Simulation summary

r2SCAN+SOC predicts that C15 ZrZn₂ has a DOS(EF) of 1.530 states/eV per atom.